| crystal | symmetry | case | lab value | functional | result |
|---|---|---|---|---|---|
| TaMoSe4 | P-6m2 | Cl substituting for Se (next to 3 Mo), 1 in 16 | - | r2SCAN | DOS within ~0.4 eV of EF 0.429 states/eV per atom |
| NbOBrI | C2 | sheet, 1 layer | - | LDA | ionisation energy 5.51 eV |
| Sn₂ZnO₃ | P2₁/m | sheet, 1 layer | - | PBE+D3(BJ) | calculated direct band gap 2.393 eV |
| Zn₂SeTe | P4̄m2 | Ga incorporated on the Zn sublattice (Ga_Zn), 1 in 16 | - | PBEsol | cell parameter a 4.169 Å; c-axis lattice parameter 5.842 Å; average distance from the impurity site to the 4 nearest atoms 2.635 Å; relative change in volume per atom 1.085 % |
| caesium dichloroiodide(112̄0) slab | R3̄m | 15.0 Å film | - | PBE+D3 | calculated direct band gap 2.331 eV |
| tantalum(IV) sulfide | R3̄m | - | TaS2 (β, hexagonal): density 7.05 g/cm³ | PBE+D3(BJ) | cell parameter a 3.329 Å; c-axis lattice parameter 17.85 Å; mass density 7.129 g/cc; ⟨dNN⟩ 2.466 Å; mean layer spacing 5.949 Å |
| Au₆CdZrS₆ | R3 | - | - | PBEsol | mean atomic volume 23.3 Å³ per atom |
| Ru₂Cu₃Al₅ | C2/m | Ge incorporated on the Al sublattice (Ge_Al) (next to 6 Al, 4 Cu and 4 Ru), 20% Ge | - | BLYP | DOS within ~0.4 eV of EF 0.290 states/eV per atom |